Simulation summary

Crystal, Space group, Case, Theory, Remark, Result
hydroxylated rutile SnO2(110) with 4.7 terminal and 4.7 bridging OH groups per nm², -, "reaction O-H* + InMe2(dmp) → O-InMe(dmp)* + CH4 (first ligand exchange; dmp = 3-dimethylaminopropyl), 1.29 nm² cell", r2SCAN+rVV10, other bonds change too; sensitive to the slab's thickness, "ΔE_ZPE of the intrinsic activation barrier (adsorbed state → TS) -0.09 eV; zero-point correction to ETS, with the separated reactants as the zero of energy -0.08 eV; change in zero-point energy from the separated reactants to the separated products 0.00 eV"
"germanium (001) (clean, 2x1 reconstruction)", -, "band of the twist of BH2 bonded to two Ge (one mode per cell) at the reacting site after the step BH3(g) → BH2* + H* (at the two atoms of one dimer (bare Ge and bare Ge)), 2.6 nm² cell", GGA-PBEsol, "not checked against measurements; other bonds also changed, which the equation doesn't show; the product may have lower forms", out-of-plane IR intensity per cell 0.0 km/mol
interstitial O near the interface of HfO2 on Si(001), -, "0.5 Å into the amorphous HfO2 from interface 1, the upper (001) face of Si against HfO2, bonded to 1 Hf + 2 Si at charge 0, bonded to 1 Hf + 1 Si at charge -2", HSE, one site in one model; one charge is only metastable; its rebonding leaves an atom further out short of a bond; the defect moves or rebonds away from this site; not converged with the cell's size; this method missed its lab check; includes rebonding, "defect level for the vertical transition from charge -1 to 0, measured from the silicon valence band edge 0.54 eV; Franck-Condon shift in the final state of the -1 → 0 charge transition 3.35 eV; ΔQ = (Σ mi ΔR_i²)^½ between charge states 0 and -1 14.4 amu^½ Å"
4H-silicon carbide, -, "C-site Cl adjacent to Si-site vanadium, 4H polytype, charge 0, spin 1, on the quasi-cubic site of C and the quasi-cubic site of Si, about Cs symmetry, nucleus: V with 4 C at 1.98 to 2.46 Å and 1 Cl at 2.35 Å, part of the defect and with the most spin", PBEsol on HSE06 geometries, "transition-metal guests' couplings missed their lab check; the orbital term is left out, and may be large", isotropic hyperfine constant a_iso of vanadium-51 -94.2 MHz; dipolar ⁵¹V hyperfine coupling T (A∥ = a_iso + 2T) 35.1 MHz
bare W(110) slab, -, "C atom (bonded to H, 2 C and Mo; C-C 1.39 to 1.42 Å, C-Mo 2.42 Å; one of 5 alike) of intact adsorbed Mo(C6H6)2, coverage 0.88 per nm²", PBEsol ΔSCF on r2SCAN+rVV10 geometries, "not checked against measurements; partly dissociated, with a bond stretched by over 18%; a charge-transfer final state, so the main line may lie higher", "core-level C 1s binding-energy shift (relative to C bonded to H, 2 C and Mo in gaseous Mo(C6H6)2, after adding the adsorbate-free surface's work function) -0.08 eV"
gas-phase dissociative ionization e⁻ + MoCl5(OSiMe3) → MoCl4(OSiMe3)⁺ + Cl + 2 e⁻, -, -, ωB97M-V//ωB97X-D3(BJ), not checked against measurements, thermochemical threshold at 0 K 9.70 eV
β-Ga2O3 (C2/m) with I on 5.56% of the O sites (3.2×10²¹ cm⁻³), -, "periodic array of neutral dopants, site beside 3 Ga (1 of them tetrahedral), at the undoped r2SCAN lattice, no spin-orbit coupling", HSE06 on r2SCAN geometries, not checked against measurements; the valence band edge is ill-defined, "computed mean energy of the second-lowest impurity band in the gap relative to the VBM 0.79 eV; computed bottom of impurity band 2 in the band gap, counted from lowest, above the valence-band edge 0.64 eV; computed top of the second-lowest impurity band in the gap above the valence band edge 1.15 eV; electron occupancy of the next-to-lowest impurity band in the gap 100 %; second-lowest in-gap impurity-band weight on I 42 %; I-neighbor share of the second-lowest in-gap impurity band 6 %"
O diffusion along the coincidence interface of Mo(110) with two sheets of graphene, -, "matched at 16:22 surface cells, rotated by 6.2°, graphene strained by -0.1% and -2.6%", rev-vdW-DF2, the same calculation in r2SCAN missed its lab check; an idealized interface, oxygen interstitial migration energy in the [-111] direction 1.72 eV; oxygen interstitial migration energy in the [1-12] direction 1.72 eV
aqueous [Ce(O2)(H2O)7]²⁺, -, "tricapped trigonal prismatic, singlet, ligand bound by 2 O; ligand, in any protonation state: peroxide", B3LYP-D4/C-PCM with 12 explicit outer waters, -, mean length of the bonds between Ce and ligand O 2.172 angstrom; average cerium–water bond length 2.547 angstrom; number of H-bonds donated by the solute to the outer waters 12; number of H-bonds accepted by the solute from the outer waters 3
β-Si3N4(0001) with 6.0 × 10¹⁴ NH2/cm² and 6.0 × 10¹⁴ NH/cm², -, "etch step (*N)SiF3 + CHF3(g) → *N(CHF2) + SiF4(g) (CHF3 breaking the last Si-N back bond; once the site has reacted with 2 HF), 1.50 nm² cell", rev-vdW-DF2//r2SCAN+rVV10, not checked against measurements; a better way to the gas may need less, energy required to desorb the volatile reaction product 0.29 eV
"InAlP2 (P-4m2) with C replacing 1.56% of the P atoms, i.e. 3.4×10²⁰ C atoms per cm³", -, "ordered alloy, periodic array of neutral dopants, at the undoped r2SCAN lattice, no spin-orbit coupling", TASK on r2SCAN geometries, the same calculation in HSE06 missed its lab check; the band edge that is followed isn't the host's outermost in this method, computed doping-induced change in the separation of the host-like conduction and valence band edges -0.013 eV
reaction Rh(MeCp)(chd)(g) + 12 H2O(g) → Rh(s) + C6H6(g) + 6 CO2(g) + 33/2 H2(g), -, "chd: 1,3-cyclohexadiene", CCSD(T) with measured sublimation enthalpies, -, reaction enthalpy at 298 K 4.78 eV
"HF/Si(111)-(2×2) (adatoms plus rest atoms) at 2.0 HF nm⁻², from the clean surface", -, 1.53 nm² cell, rev-vdW-DF2//r2SCAN+rVV10, "a rebuilt layer, which a real surface needn't reach; r2SCAN+rVV10 missed its lab check on level shifts", "vacuum level shift relative to the unmodified surface, referenced to the electrostatic potential deep in the slab 0.30 eV"
CH3CH(CH3)NH* on Al-terminated Ni2Al3(10-11), -, -, r2SCAN+rVV10//rev-vdW-DF2, the same calculation in rev-vdW-DF2 missed its lab check, "ΔEf (vs. CH4(g), NH3(g), H2(g)) 0.41 eV"
amorphous InGaZnO_x (In/Ga/Zn molar ratio 10/1/1), -, "Ga atom (bonded to 4 O; 2.86 Å from the defect) at interstitial H (charge -1; as a hydroxyl; nearest metals In at 2.5 Å, In at 2.7 Å, In at 2.8 Å, Ga at 2.8 Å and Ga at 2.9 Å)", r²SCAN, "such values missed their lab check; a learned potential made the glass; it may ionize in a larger cell; metals trap two of the electrons, and in HSE06 such forms are almost never as stable as charge +1", ⁷¹Ga quadrupolar coupling constant C_Q 16.2 MHz; ηQ 0.51
gas-phase adduct of Ta(NH2)3Br2 with NH3 preceding protonolysis to Ta(NH2)4Br and HBr, -, singlet, PBE0-D3(BJ)//ωB97X-D3(BJ), not checked against measurements, enthalpy relative to the separated reactants at 298 K -84.6 kJ mol⁻¹
the gas-phase protolysis B(CH3)2(NH2) + NH3 → B(CH3)(NH2)2 + CH4, -, -, ωB97X-D3(BJ), -, newly formed B–N bond distance in product 1 1.42 angstrom; B–N Mayer bond order in the first product (new bond) 1.39; Hirshfeld charge q(B) in the first product 0.18 e; distance between the newly bonded H and C atoms in the second product 1.10 angstrom; MBO(H–C) for the new bond in the second product 1.00
Mo3Si (trimolybdenum silicide), Pm-3n, interstitial Sn (Sn_i) diffusion, RPBE on r2SCAN geometries, not checked against measurements, "migration barrier in all three dimensions 3.15 eV; formation energy of the highest transition state for Sn migration, referenced to bulk Sn 10.28 eV; ΔE (true interstitial − most stable form, on a host atom's site) 1.91 eV; migration barrier for purely interstitial diffusion, without occupying a host lattice site 1.24 eV"
elementary step HCO* + * → CO* + H* on NiAl(100) with Al termination, -, -, r2SCAN+rVV10//rev-vdW-DF2, not checked against measurements, "energy change of the surface reaction, each species adsorbed on its own 0.51 eV"
Ru(C6H6)(chd) adsorbed on Al-terminated RuAl(100) precovered with 6.2 CH3 per nm², -, "1.61 nm² cell, chd: 1,3-cyclohexadiene", optB88-vdW//rev-vdW-DF2, the same calculation in rev-vdW-DF2 missed its lab check on clean surfaces, energy of adsorption (negative = exothermic) -0.99 eV; change in adsorption energy relative to the clean surface (positive = weaker binding) -0.24 eV
monoclinic ZrO2, P21/c, "As on O's site, on the O site with 3 Zr neighbours at a mean 2.09 Å, net spin 1 μB at charge +6 and 0 μB at charge +5, in a metastable form at charge +6", HSE, it has rearranged away from the named sites; one charge is never the lowest (negative U); an unsure charge correction; such energies were too low in their lab check, "vertical transition energy for radiative electron capture, initial charge state +6 3.96 eV"
amorphous InGaZnO_x (In/Ga/Zn molar ratio 1/3/2), -, "Zn atom (bonded to 4 O; 2.57 Å from the defect) at interstitial H (charge +1; as a hydroxyl; nearest metals Ga at 2.4 Å, Zn at 2.6 Å, Ga at 2.7 Å, Ga at 2.9 Å and Zn at 3.0 Å)", r²SCAN, "not checked against measurements; a learned potential made the glass; without the cell's charged background, about 0.2 eV higher per unit of positive charge; with the core hole its sign may differ", initial-state Zn 1s core-level shift (CLS) from the mean Zn binding energy in the defect-free film -0.30 eV; initial-state Zn 1s core-level shift (CLS) from the same atom's binding energy in the pristine structure 0.03 eV
adsorbate-free Ni(111) surface, -, "ordered monolayer of the amine C8H19N (R-NH2 → RNH2*, R = octyl), 3.85 molecules per nm², 1 per cell", rev-vdW-DF2, not checked against measurements, energy of reaction per attached molecule starting from the unfunctionalised substrate and the gas (negative if downhill) -1.46 eV; energy change per unit area on reaction of the gas with the uncoated surface (negative if energy is released) -5.6 eV/nm²; bare-surface work function Φ0 5.37 eV
Hf (hafnium), P63/mmc, "Mn diffusing by the vacancy mechanism, on Hf's site, paired with a vacancy of Hf", r²SCAN, this method missed its lab check on differences between solutes, activation energy of diffusion with equilibrium vacancies 3.53 eV; diffusion activation energy at constant vacancy concentration 1.01 eV
bare copper (111) substrate, -, "band of the C-H stretch of CH3 bonded to N (mixed with the symmetric C-H stretch of CH3 bonded to Si; 2 modes per cell) at the reacting site after the step SiMe3(NMe2) → SiMe3* + NMe2*, 0.9 nm² cell", r2SCAN+rVV10, such values missed their lab check in r2SCAN+rVV10; the product may have lower forms, intensity-weighted mean harmonic frequency 2973 cm⁻¹; fundamental frequency in the Morse oscillator model 2827 cm⁻¹; harmonic frequency with H replaced by D 2194 cm⁻¹
[Ce(NCS)(H2O)7]²⁺(aq), -, "dodecahedral, doublet, ligand bound by 1 N; ligand, in any protonation state: thiocyanate", B3LYP-D4/C-PCM with no outer waters, -, harmonic frequency of the highest-energy normal mode 3838 cm⁻¹
OsAl, Pm-3m, "P trapped at a vacancy of Os, P next to 7 Os and 4 Al, one Al atom moved from its own site to a site of Os, including the vacancy's formation, P taken from P2 gas, removed Os referred to the pure element", PBEsol on rescaled r2SCAN geometries, not checked against measurements, dissolution energy neglecting zero-point vibrations -1.05 eV; solution energy E_sol with r²SCAN ZPE -1.02 eV
interstitial H in amorphous In-W-Zn-O with an In:W:Zn atomic ratio of 3:1:2, -, mean over sites, HSE, a learned potential made the glass; not checked against measurements, energy of a hydroxyl with two nearby trapped electrons relative to the hydride in charge state -1 -0.64 eV
"TaN/o-Hf0.5Zr0.5O2/TaN stack in short circuit ((001)-oriented Pca2_1 film, Ta-terminated (111) electrodes)", -, "8 cation planes thick, ordered alloy, rock-salt TaN strained to fit the film, abrupt single-domain model, polarization counted from cubic fluorite, with 1/2 O removed and 1/2 N added for each outermost cation at its top interface, at the top electrode", LDA on r2SCAN+rVV10 geometries, "the same calculation in r2SCAN+rVV10 missed its lab check; an electrode reconstructed; a band edge is near the Fermi level in r2SCAN+rVV10, so carriers may spill into the film; electrons in the film probably pin an interface's barrier; includes any change in the interface's bonding", Φn(P away from electrode) − Φn(P toward electrode) 0.94 eV
a-InGaZnO4, -, "H atom (neighbours Zn at 1.62 Å (which has 3 O), In at 1.90 Å (5 O); nearest O at 2.70 and 2.80 Å) at interstitial H (charge -1; as H on metal; nearest metals Zn at 1.6 Å, In at 1.9 Å, Zn at 2.5 Å, Ga at 3.5 Å and Ga at 3.5 Å)", r²SCAN, "such values missed their lab check, which had only other elements; a learned potential made the glass; usually not the lowest form at this charge", NQCC C_Q for ²H 0.082 MHz; ηQ 0.16
intact Si–O bond near the amorphous La2O3/amorphous SiO2 interface, -, "2.7 Å into the amorphous SiO2 from interface 1, total charge 0, reaction: Si-O + HCl → Si-Cl + H-O", r2SCAN+rVV10, one path at one site in one model; not checked against measurements, EIS relative to neutral site + HCl(g) -0.45 eV; energy of the transition state with respect to the neutral site plus free HCl 2.46 eV; energy change from the isolated neutral site and gaseous HCl to the final state -0.94 eV
"gallium zinc oxide (amorphous, 1 Ga per 5 Zn)", -, "Zn atom (with a share of the trapped electrons; neighbours O at 1.90 and 1.94 Å; nearest metal Ga at 2.42 Å; 1.59 Å from the defect) at an O vacancy (charge 0; the missing O was bonded to 1 Ga and 3 Zn; nearest metals Zn at 1.6 Å, Ga at 1.6 Å, Zn at 2.4 Å, Zn at 2.4 Å and Ga at 3.2 Å)", r²SCAN, a learned potential made the glass, increase in s-electron count within the atomic sphere relative to the same atom without the defect 0.07